A Sr substitutional on La (SrLa) in C1 Co1 La1 [P4$_2$/mmc] (substituted fraction x = 1/8) was studied in MACE-MPA-0 (machine-learned potential), where its energy of substitution equals 1.18 eV.

A neutral S-on-Te antisite (site 1 of 3) in Cd2Zn6S5Te3 [P3m1] (48-atom cell) was studied in DFT-HSE06, where its calculated largest E$_g$ near the Fermi energy equals 0.541 eV and its calculated electronic gap between occupied and empty levels equals 0.541 eV.

Within DFT-PBEsol, Hf1 Ru2 Ti3 [Amm2] is found to have a DOS near E$_F$ (about ±0.4 eV) of 0.978 states/eV per atom and a mixing enthalpy with respect to I4/mmm Hf$_2$Ru and I4/mmm Ti$_2$Ru of 21.65 meV atom⁻¹.

Within DFT-HSE06, Br substituting for O (site 3 of 4) in La3AlO6 [Cmc21] (1 in 24) is found to have a calculated largest E$_g$ near the Fermi energy of 3.522 eV, a calculated electronic gap between occupied and empty levels of 1.818 eV, a net μ$_{spin}$ per cell of 1 μB and a largest single-site spin moment (m$_{max}$) of 0.060 μB.

Within PET-OMat-S (machine-learned potential), Mn1 Ni2 Zn1 [I4/mmm] is found to have an arithmetic mean of the Voigt and Reuss shear moduli of 60.72 GPa, a Young's modulus (Voigt–Reuss–Hill average) of 159.7 GPa, an elastic stiffness constant C$_{11}$ of 208.4 GPa, an elastic stiffness constant C$_{12}$ of 80.91 GPa, an elastic stiffness constant C$_{13}$ of 137.1 GPa and an elastic stiffness constant C$_{33}$ of 172.1 GPa.

A (11$\bar{2}$0) slab of molybdenum monoarsenide (MoAs) [P$\bar{6}$m2] (10.0 Å thick film) was studied in DFT (LDA), where its E$_{vac}$ − E$_F$ equals 4.85 eV.

Within DFT (LDA), the tetragonal triuranium silicide(101) surface (9.7 Å thick film) is found to have an E$_{vac}$ − E$_F$ of 3.80 eV.

Within DFT-HSE06, Ga3 K1 [F222] is found to have a calculated largest E$_g$ near the Fermi energy of 0.555 eV and a calculated electronic gap between occupied and empty levels of 0.555 eV.

W substituting for Cr in CrGaAl2 [I4/mmm] (1 in 8) was studied in DFT-r2SCAN, where its cell length a equals 3.792 angstrom, its c lattice constant equals 8.165 angstrom, its mean dopant-site bond length (CN = 12) equals 2.760 angstrom and its change in average atomic volume equals 0.320 %.

A neutral Mn-site vacancy (VMn) in C1 Mn6 N2 [P$\bar{3}$1m] (27-atom cell, chemical potentials of the pure elements) was studied in DFT-r2SCAN, where its formation energy equals 1.61 eV.

Within HSE12s, Li2Ni13Au5 [P1] (close pair) (remark: doubtful: the run may have ended in a false, metastable or unconverged electronic or spin state) is found to have a DOS near E$_F$ (about ±0.4 eV) of 0.236 states/eV per atom, a spin polarization around the Fermi energy of -10.19 %, a net μ$_{spin}$ per cell of 12.59 μB and a largest single-site spin moment (m$_{max}$) of 1.065 μB.

Within DFT-HSE06, the Pd4 Sc2 Y1 Zn1(11$\bar{2}$0) surface [R$\bar{3}$m] (11.4 Å thick film) is found to have a DOS near E$_F$ (about ±0.2 eV) of 0.557 states/eV per atom.

Within PET-OMat-S (machine-learned potential), In1 Mn1 Mo1 O6 Sc1 [R3] is found to have a volume of 12.4 Å^3/atom.

the Al2 Ni2 Ru3 Ti3(010) surface [Amm2] (6.2 Å thick film) was studied in DFT-PBEsol, where its surface energy γ equals 2.41 J/m².

A neutral native N interstitial ($\mathrm{N_{i}}$) in C2 N2 Pb1 S2 [C2/c] (28 atoms per supercell) was studied in DFT (LDA), where its net μ$_{spin}$ per cell equals 1 μB and its largest single-site spin moment (m$_{max}$) equals 0.296 μB.

Within MACE-MPA-0 (machine-learned potential), β-quartz germanium(IV) oxide is found to have a formation energy of -1.74 eV/atom. Measurements on GeO2 (phase not stated) find a formation enthalpy of -580 kJ/mol, or -2.004 eV/atom (298 K).

Sb substituting for Se in AgGaSSe [I212121] (10% Sb) was studied in DFT-PBEsol, where its net μ$_{spin}$ per cell equals 0.995 μB and its largest single-site spin moment (m$_{max}$) equals 0.200 μB.

The (100) surface of Cs5F4Cl [C2/m] (12.5 Å film) was studied in DFT-PBEsol, where its surface energy γ equals 0.18 J/m².

A Ba substitutional on Ra (BaRa) in O6 Os1 Ra2 Y1 [Fm$\bar{3}$m] (substituted fraction x = 1/8) was studied in MS0 (remark: not the ground state), where its net μ$_{spin}$ per cell equals 12 μB and its largest single-site spin moment (m$_{max}$) equals 2.071 μB.

A Hg substitutional on Al (HgAl) (4-fold site) in Al2 Ba1 Pt2 [Cmme] (substituted fraction x = 1/12) was studied in DFT-r2SCAN, where its cell length a equals 6.243 angstrom, its unit cell dimension b equals 6.557 angstrom, its c lattice constant equals 10.38 angstrom, its mean dopant-site bond length (CN = 4) equals 2.800 angstrom and its change in average atomic volume equals 1.061 %.

Within DFT-HSE06, the (100) surface of PdFeOTe [P4/nmm] (5.8 Å film) is found to have an E$_{vac}$ − E$_F$ of 4.60 eV.

Within DFT-HSE06, a neutral H interstitial defect ($\mathrm{H_{i}}$) in Cd1 Cu4 Yb1 [F$\bar{4}$3m] (24-atom cell, chemical potentials of the pure elements) (remark: doubtful: it includes the strain energy of another functional's geometry) is found to have a formation energy of 0.29 eV.

the Co4 Cu1 Pt5(101) surface [P4/mmm] (10.6 Å thick film) was studied in PET-OMat-S (machine-learned potential), where its surface energy γ equals 2.01 J/m².

Within DFT-PBEsol, a P substitutional on O (PO) (site 2 of 3) in strontium tin oxide (SrSnO$_3$) [P2$_1$/m] (substituted fraction x = 1/18) is found to have a net μ$_{spin}$ per cell of 1 μB and a largest single-site spin moment (m$_{max}$) of 0.434 μB.